* cubic VFe$_2$ (Fd$\bar{3}$m, no. 227): GGA-PBEsol (remark: doubtful) bulk modulus 224 GPa